First-principles data

## Sr2CN2F2 (space group P-3m1), +0.5% uniaxial strain along [1-100]
r2SCAN meta-GGA results
energy relative to the unstrained cell: 0.095 meV/atom
uniaxial stress, positive in tension: 0.360 GPa

## SiGe (space group R-3m), -1.5% biaxial strain in the (0001) plane
MACE-MPA-0 (machine-learned potential) results
energy relative to the unstrained cell: 5.716 meV/atom
mean in-plane stress, positive in tension: -2.890 GPa

## B4N3P (space group Cm), -1% biaxial strain in the (001) plane
r2SCAN meta-GGA results
energy relative to the unstrained cell: 3.556 meV/atom
mean in-plane stress, positive in tension: -7.442 GPa

## ordered Sn0.5Ge0.5Se0.5Te0.5 (space group P2_1/m), +2% uniaxial strain along [010]
optB88-vdW results
energy relative to the unstrained cell: 1.434 meV/atom
uniaxial stress, positive in tension: 0.788 GPa

## Cs2CoS2F (space group P-3m1), +0.75% uniaxial strain along [0001]
SOGGA11 results
energy relative to the unstrained cell: 0.109 meV/atom
uniaxial stress, positive in tension: 0.408 GPa

## kesterite-type Cu2ZnGeTe4, +0.5% biaxial strain in the (110) plane
BEEF-vdW results
energy relative to the unstrained cell: 0.338 meV/atom
mean in-plane stress, positive in tension: 0.406 GPa

## SnBi2Se2Te2 (space group R3m), +1.6% biaxial strain in the (0001) plane, other dimensions held
optB86b-vdW results
energy relative to the unstrained cell: 4.457 meV/atom
mean in-plane stress, positive in tension: 1.447 GPa

## BiTeF (space group P3m1), +1.6% uniaxial strain along [11-20]
DFT-LDA results
remark: doubtful: it relaxed to a cell whose proportions differ from the given one's by over 8%
energy relative to the unstrained cell: 1.128 meV/atom
uniaxial stress, positive in tension: 0.992 GPa

## epsilon-Ag3Sn, +2% biaxial strain in the (001) plane, other dimensions held
MACE-MPA-0 (machine-learned potential) results
energy relative to the unstrained cell: 6.180 meV/atom
mean in-plane stress, positive in tension: 2.431 GPa

## Ga2Al4PNAs4 (space group Cm), +4.5% shear strain between [001] and [010]
DFT (PBEsol) results
energy relative to the unstrained cell: 6.292 meV/atom
shear stress: 2.253 GPa

## BaCO3 (space group R3m), -0.5% biaxial strain in the (0001) plane
DFT (PBEsol) results
energy relative to the unstrained cell: 0.251 meV/atom
mean in-plane stress, positive in tension: -0.516 GPa

## β-Ga2O3, -1% biaxial strain in the (001) plane
r2SCAN meta-GGA results
energy relative to the unstrained cell: 2.332 meV/atom
mean in-plane stress, positive in tension: -3.546 GPa